DFT results

We ran BEEF-vdW, on RPBE's structures on the Pd2B (110) surface (Pbcn, orthorhombic) and found that its H adsorption energy (BEEF-vdW) is 0.09 eV, its S adsorption energy (BEEF-vdW) is -1.21 eV and its E_ads(H) − E_ads(S) (BEEF-vdW) is 1.30 eV.